DFT results

splitting of adsorbed SiC into C and Si adatoms on Al/Sc-terminated Al3Sc(111)
functional: rev-vdW-DF2
C-Si separation at the saddle point for the dissociating bond: 2.06 Å
magnitude of the TS imaginary frequency with the slab atoms held fixed: 160 cm-1
zero-point energy correction to the forward activation energy: -0.02 eV